crystal & symmetry & case & functional & remark & result \\
\hline
CaFeSn$_3$ & No. 107 & - & LDA & - & density of states within about 0.2 eV of the Fermi energy 0.676 states/eV per atom; spin polarization near the Fermi level -44.43 %; maximum spin magnetic moment on a single atom 1.539 Bohr magnetons \\
Al$_6$MoNb & No. 12 & - & r²SCAN & - & density of states within about 0.2 eV of the Fermi energy 0.167 states/eV per atom; spin polarization near the Fermi level 12.46 %; maximum spin magnetic moment on a single atom 0.524 Bohr magnetons \\
Mn2AlO6 & - & (10-10) film, about 8 Å thick (on the ordered crystal's own axes), with Zn for the outermost Mn & LDA & doubtful: the run may have ended in a false, metastable or unconverged electronic or spin state & density of states within about 0.2 eV of the Fermi energy 0.998 states/eV per atom; maximum spin magnetic moment on a single atom 0.000 Bohr magnetons \\
Pd$_6$SiZn & No. 139 & (100) slab, 10.1 Å film & HSE06 & doubtful & density of states within about 0.2 eV of the Fermi energy 0.384 states/eV per atom \\
Mo$_2$Ta$_2$W$_3$ & No. 166 & - & BLYP & - & density of states within about 0.2 eV of the Fermi energy 0.425 states/eV per atom \\
La3Au4Sn2 & C2/m & (010) surface, 9.4 Å film & HSE03 & - & density of states within about 0.2 eV of the Fermi energy 0.396 states/eV per atom \\
CaGeIr$_2$Ti & No. 119 & - & mBEEF & - & density of states within about 0.2 eV of the Fermi energy 0.629 states/eV per atom \\
CrO$_4$Pd & No. 109 & (110) slab, 8.9 Å film & r²SCAN+rVV10 & - & density of states within about 0.2 eV of the Fermi energy 0.182 states/eV per atom; spin polarization near the Fermi level 99.39 %; maximum spin magnetic moment on a single atom 1.870 Bohr magnetons \\